Calculated properties

r2SCAN ΔSCF on r2SCAN+rVV10 geometries run on clean Co(0001) surface, surface Co atom (bonded to 9 Co, and to C and W of the adsorbate; 0.1 Å above the adsorbate-free surface's top heavy atom; one of 2 alike) beside intact adsorbed W(CO)6, 1.19 nm⁻² coverage (remark: its lab check passed, but had no case like this; its calibration, in a metal, may not carry over; at best metastable, as a reacted form is lower; about the mean of a spin-split line) finished: EB(Co 2p3/2) (EF = 0, calibrated to one experimental line) = 778.49 eV
a mean-field microkinetic model on r2SCAN+rVV10//rev-vdW-DF2 (worse than guessing on published processes) run on ABC-type thermal Ir ALD on Ir(111) (A = Ir(hfac)(CO)2, B = O3, C = H2), doses: 10 Pa for 2 s then 100 Pa for 10 s then 100 Pa for 10 s, with 5 s purges, hfac: hexafluoroacetylacetonate (remark: this model missed its lab check; the model has no sink for the precursor's carbon, so any that stays limits growth; no growth of Ir; that may be false, as this functional puts deposition too far uphill) finished: net Ir loading per cycle at T = 100 °C = 0.00 atoms/nm²
LAK on r2SCAN geometries run on amorphous In-Ga-Zn-O (In:Ga:Zn = 2:1:3), O atom (bonded to 2 In, 1 Ga and 1 Zn at 1.84 to 2.29 Å), undefected host, quenched structure no. 5 (remark: such values missed their lab check; a learned potential made the glass) finished: ¹⁷O quadrupolar coupling constant C_Q = -2.15 MHz
ωB97X-D3(BJ) run on gaseous Ta(C2H5)(CH3O)4 finished: μ_tot = 1.02 D
PBE0-D3(BJ)//ωB97X-D3(BJ) run on product complex for the gas-phase protonolysis reaction WH(O)F3 + H2 → WH2(O)F2 + HF, singlet state (remark: not checked against measurements) finished: relative enthalpy at 298 K (vs. separated reactants) = 78.8 kJ/mol
HSE06 on r2SCAN geometries run on a-In-Ga-O (cation ratio In:Ga = 1:2), Ga atom (neighbours O at 1.87, 1.90, 1.93, 2.01 and 2.01 Å; nearest metal Ga at 2.80 Å; 2.31 Å from the defect) at interstitial H (charge +1; as a hydroxyl; nearest metals Ga at 2.3 Å, In at 2.7 Å, Ga at 3.1 Å, In at 3.3 Å and Ga at 3.3 Å) (remark: such values missed their lab check; a learned potential made the glass) finished: ⁷¹Ga quadrupole coupling constant (C_Q) = -20.8 MHz, quadrupolar asymmetry = 0.61
PBEsol on HSE06 geometries run on amorphous HfO2 film on amorphous InGaZn4O7, O vacancy with added 2 H (charge +4; 1.8 Å into the amorphous HfO2 from the interface; nearest its centre are H at 1.4 Å, O at 1.8 Å and O at 1.9 Å) in a stack (remark: atoms' shifts narrowly missed their lab check; one small model of the interface; includes a wider rearrangement of the stack; the passivant doesn't stay bonded at the defect) finished: O 1s ΔBE due to the defect (initial state, single atom, r = 5.2 Å from the defect centre) = 0.22 eV
PBEsol with a finer k-mesh on r2SCAN+rVV10 geometries run on orthorhombic (Pca2_1) Hf0.5Zr0.5O2(111) ferroelectric capacitor with Ru(0001) electrodes at zero bias, 6 cation planes thick, ordered alloy, hcp Ru strained to fit the film, abrupt single-domain model, polarization counted from cubic fluorite, with Al in place of the metal of the electrode's first plane at its top interface, at the top electrode (remark: the same calculation in r2SCAN+rVV10 missed its lab check; includes any change in the interface's bonding) finished: n-type SBH difference between polarization states (away from minus toward the electrode) = -0.22 eV
r2SCAN with a full core hole run on amorphous In-Ga-Zn-O (In:Ga:Zn = 3:2:1), O atom (of a hydroxyl; neighbours Ga at 2.04 Å (which has 5 O), In at 2.22 Å (6 O), In at 2.41 Å (6 O); H at 0.972 Å; 0.97 Å from the defect) at interstitial H (charge +1; as a hydroxyl; nearest metals Ga at 2.5 Å, In at 2.6 Å, In at 2.8 Å, In at 3.1 Å and In at 3.3 Å) (remark: such values missed their lab check; a learned potential made the glass) finished: O K-edge absorption onset shift relative to the same atom without the defect = 2.05 eV, shift in the center of gravity of the O K-edge absorption relative to the same atom without the defect = 0.82 eV
r2SCAN-D4/SMD//B3LYP-D4 run on aqueous cleavage of the Ti-N bond of Ti(OOH)(OH)2-NHTi(OH)3 (a cluster model of titanium nitride in peroxide) by HO2⁻ (keeping its O-O bond), 3 additional explicit waters, etchant concentration 1 mol L⁻¹, via initial coordination of the entering ligand to the metal, not the lowest route located (remark: this method missed its lab check; the metal has fewer neighbors than in many solids, so may react far more easily than its film; the metal may hold too few waters; ωB97M-V's barriers on metals are below measured ones; forms with a further bridge, which can be much lower, were left out) finished: activation free energy at 25 °C (largest rise from the reactants or any earlier minimum) = 47.7 kJ/mol
r2SCAN+rVV10//rev-vdW-DF2 run on Ru(PhEt)(chd) adsorbed on Ru(10-15) precovered with 11.8 H per nm², 1.69 nm² cell, PhEt: ethylbenzene, chd: 1,3-cyclohexadiene (remark: the same calculation in rev-vdW-DF2 missed its lab check on clean surfaces; an adsorbate's ring lies on the surface, and has nearly left its metal) finished: binding energy to the surface (negative if bound) = -4.48 eV
PBE0-D3(BJ)/SMD//B3LYP-D4 run on aqueous cleavage of the Si-O bond of Si(OH)2-O in the ring Si(OH)2O(SiH2O)2 (a cluster model of strained SiO2) by HO2⁻ (keeping its O-O bond), 3 extra explicit H2O, [etchant] = 1 M, associative pathway (remark: this method missed its lab check) finished: G(reactant complex) − G(separated reactants) at 25 °C = -25.5 kJ/mol, ΔG of TS1 for Si-O bond formation at 25 °C with respect to the separate reactants = 26.2 kJ/mol, free energy of the adduct intermediate relative to the isolated reactants at 25 °C = 2.8 kJ/mol, free energy of the second transition state (Si–O bond breaking) relative to the isolated reactants at 25 °C = 33.8 kJ/mol, G_rel of the product complex (25 °C, reference: infinitely separated reactants) = -14.9 kJ/mol